r2SCAN meta-GGA run on Ni3P-type Ta3Ge finished: bulk modulus B_0 = 211 GPa
r²SCAN+rVV10 run on CdSb2O6 (P321) finished: bulk modulus B_0 = 162 GPa
r²SCAN+rVV10 run on ordered Cd0.5Zn0.5S (R32) finished: bulk modulus B_0 = 55 GPa
r²SCAN+rVV10 run on Na2Sn3O7 (P-1) finished: bulk modulus B_0 = 77 GPa
r2SCAN meta-GGA run on CmB6 (Pm-3m) finished: bulk modulus B_0 = 181 GPa
r2SCAN meta-GGA run on GdAl22O34 (P-1) finished: bulk modulus B_0 = 166 GPa
r²SCAN+rVV10 run on InGa2AlO6 (Pna21) finished: bulk modulus B_0 = 190 GPa
r2SCAN meta-GGA run on HfGeBi (P4/nmm) finished: bulk modulus B_0 = 98 GPa
r²SCAN+rVV10 run on K2Ba2O3 (R-3m) finished: bulk modulus B_0 = 47 GPa
r²SCAN+rVV10 run on SrBeI4 (I4_1/amd) finished: bulk modulus B_0 = 22 GPa
r²SCAN+rVV10 run on SrSnGe (Pnma) finished: bulk modulus B_0 = 29 GPa
r²SCAN+rVV10 run on Os3AsP5 (Pmn21) finished: bulk modulus B_0 = 220 GPa
r²SCAN+rVV10 run on MgIr (Pm-3m) finished: bulk modulus B_0 = 163 GPa
r2SCAN meta-GGA run on LuAlO3 (P2_1/m) finished: bulk modulus B_0 = 177 GPa
r²SCAN+rVV10 run on ZnAl2SiN4 (Pmn2_1) finished: bulk modulus B_0 = 215 GPa
r2SCAN meta-GGA run on Ho2ScNi2 (R-3) finished: bulk modulus B_0 = 72 GPa